DFT results

compound, space group, system, functional, remark, result
CuNi2IO6, R3, -, r²SCAN, -, net magnetic moment μ 0.4 μB/atom
Mn3Ga5, Pmmm, -, r²SCAN, -, ΔH_f -0.1 eV atom⁻¹
BiAs2InSe2Te4, Pm, -, r²SCAN+rVV10, -, ρ 6.472 g/cm^3; mean nearest-neighbour (NN) spacing 2.779 Å; lattice parameter along the a axis 7.339 Å; unit cell dimension b 4.094 Å; unit cell dimension c 19.75 Å; conventional unit-cell parameter β 99.01 deg
GeSi5, P2/c, +3% biaxial strain in the (001) plane, PBEsol, -, calculated bandgap 0.0 eV
Ir5Sn2, P4/mmm, -, HISS, doubtful: it relaxed to a cell whose proportions differ from the given one's by over 8%, DOS near E_F (about ±0.2 eV) 0.549 states/eV per atom; single-crystal elastic constant C11 352.3 GPa; single-crystal elastic constant C12 156.0 GPa; single-crystal elastic constant C13 217.2 GPa; single-crystal elastic constant C33 183.6 GPa; single-crystal elastic constant C44 143.7 GPa
Sr3MgFe2O9, P-3m1, -, r²SCAN, -, calculated minimum direct band gap 0.932 eV
MnSnPb, Ima2, -, PET-OMat-S (machine-learned potential), -, bulk modulus B_0 65 GPa
AlSbO4, Cmcm, -, sX-LDA, -, calculated minimum direct band gap 3.086 eV